1. ScAl7N8 (Cm), zinc at the scandium position, alloy with ordered site occupancies: r2SCAN d_min(Zn–N), q = 0 1.96 angstrom, off-center distance of the Zn dopant, charge state 0 0.02 angstrom
2. α-Si3N4, interstitial zinc: DD-RSH-CAM (remark: the guest may have taken a host atom's site) d_min(Zn–N), q = -3 1.93 angstrom, d_min(Zn–N), q = -4 1.97 angstrom
3. BN (F-43m), zinc at the boron position: HSE06 (remark: this charge state isn't settled) d_min(Zn–N), q = +1 1.80 angstrom, off-center distance of the Zn dopant, charge state +1 0.03 angstrom, d_min(Zn–N), q = -1 1.81 angstrom, off-center distance of the Zn dopant, charge state -1 0.00 angstrom
4. GaAl7N8 (Cm), interstitial zinc, alloy with ordered site occupancies: r2SCAN d_min(Zn–N), q = +2 1.89 angstrom, d_min(Zn–N), q = 0 1.96 angstrom, d_min(Zn–N), q = -2 1.91 angstrom
5. alpha-GaN, zinc at the gallium position: DD-RSH-CAM d_min(Zn–N), q = 0 1.98 angstrom, off-center distance of the Zn dopant, charge state 0 0.13 angstrom, d_min(Zn–N), q = -1 2.02 angstrom, off-center distance of the Zn dopant, charge state -1 0.01 angstrom